crystal  symmetry  theory  remark  net magnetization [μ_B/atom]
Gd<sub>2</sub>O<sub>2</sub>(SO<sub>4</sub>)  C2/c  DFT-r2SCAN  -  0.00
calcium-ferrite-type NaCr<sub>2</sub>O<sub>4</sub>  -  r²SCAN+U+rVV10  -  0.71
Ca<sub>2</sub>MnFeSn<sub>2</sub>  P4/nmm  DFT-r2SCAN  -  0.00
Mg<sub>3</sub>MnO<sub>4</sub>  Pmn2<sub>1</sub>  r²SCAN+rVV10  -  0.00
Ba2CuTaO6  Fm-3m  DFT-r2SCAN  -  0.00
Nb<sub>9</sub>Rh  Cmcm  DFT-PBE  -  0.00
LiS·H<sub>2</sub>O  C2/m  DFT-r2SCAN  -  0.00
Ba<sub>2</sub>FeO<sub>4</sub>  C2/m  DFT-r2SCAN  -  0.00
ThPb  P2<sub>1</sub>3  DFT-PBE  -  0.00
corundum-type Ga<sub>2</sub>O<sub>3</sub>  -  DFT-r2SCAN  -  0.00
HfNi<sub>2</sub>ZnAl<sub>4</sub>  I4/mmm  DFT-r2SCAN  -  0.00
AgHg<sub>2</sub>AlSe<sub>4</sub>  I-42m  r²SCAN+rVV10  -  0.00
spinel-type Fe<sub>2</sub>AlO<sub>4</sub>  -  r²SCAN+U  -  0.00
Ti<sub>5</sub>Al<sub>11</sub>  P4mm  DFT-r2SCAN  -  0.00
BaZrTe<sub>3</sub>  Pnma  r²SCAN+rVV10  -  0.00
Na<sub>2</sub>PtH<sub>4</sub>  I4/mmm  DFT-r2SCAN  -  0.00
Ho3InO6  R3  optB86b-vdW  4f moments left out  0.00
La<sub>3</sub>AsO<sub>6</sub>  P1  DFT-r2SCAN  -  0.00
Ag2TiF8  P1  r²SCAN+U  -  0.00
RbVF<sub>4</sub>  P4/mbm  DFT-r2SCAN  the magnetic order is undecided  0.33
Sr2BiH  P4/nmm  r²SCAN+rVV10  -  0.00
Sr<sub>2</sub>MgP<sub>2</sub>  Cmc2<sub>1</sub>  DFT-r2SCAN  -  0.00
Ba<sub>2</sub>PI<sub>2</sub>  C2/m  r²SCAN+rVV10  -  0.00
La<sub>4</sub>NiPtSb<sub>4</sub>  P2<sub>1</sub>/m  DFT-r2SCAN  -  0.00